According to r2SCAN ΔSCF on r2SCAN+rVV10 geometries, an S atom (bonded to 3 O and C) of intact adsorbed MeSO3H on Ru(0001)-(2×2) with 0.25 ML of O in hcp sites (coverage 0.99 per nm²) (remark: not checked against measurements; at best metastable, as a reacted form is lower) has a core-level S 2p3/2 binding-energy shift (relative to S bonded to 3 O and C in gaseous MeSO3H, after adding the adsorbate-free surface's work function) of -1.25 eV, an initial-state part of the S 2p3/2 shift (relative to S bonded to 3 O and C in gaseous MeSO3H, after adding the adsorbate-free surface's work function) of 0.82 eV and a final-state (screening) part of the S 2p3/2 shift (relative to S bonded to 3 O and C in gaseous MeSO3H, after adding the adsorbate-free surface's work function) of -2.07 eV.
At the PBEsol ΔSCF on r2SCAN+rVV10 geometries level, an S atom (bonded to 3 O and C) of intact adsorbed MeSO3H on bare TiN(100) (coverage 0.86 per nm²) (remark: not checked against measurements; at best metastable, as a reacted form is lower) shows a core-level S 2p3/2 binding-energy shift (relative to S bonded to 3 O and C in gaseous MeSO3H, after adding the adsorbate-free surface's work function) of -2.28 eV.